First-principles data

Compound & Space group & Case & Functional & Result \\
\hline
Si6CGe5 & P3m1 & at 2 GPa & PBE & unit cell dimension a 3.814 Å; c-axis length 18.75 Å; theoretical density 3.822 g/cm3; mean NN distance 2.280 Å; shortest bond length from Si to its first coordination sphere 1.902 Å; distance from silicon to the furthest atom in its first coordination sphere 2.403 Å \\
NaLiTa2O6 & R3 & +1.5% uniaxial strain along [0001] & HSE06@PBE & computed lowest direct bandgap 5.199 eV \\